DFT results

[transition-state theory on optB88-vdW//r2SCAN+rVV10] clean (111) facet of Cu, reaction HfCl4 → HfCl4* (between the inhibitors) at a full inhibitor layer of p-toluidine (bound by toluidine → C7H8N* + ½ H2; 4.0 per nm²), less one molecule per cell,, 10 Pa gas pressure, 1.48 nm² cell (remark: not checked against measurements; from a constrained structure, not a true saddle; the inhibitors move aside, over an unknown barrier; the top may be a constrained point on the way into the layer; with estimated vibrations): log10 of the site-normalised net rate (s⁻¹) at 150 °C, parallel reactions not considered = -1.2, log10 of the site-normalised net rate (s⁻¹) at 250 °C, parallel reactions not considered = -0.9, log10 of the site-normalised net rate (s⁻¹) at 350 °C, parallel reactions not considered = -0.7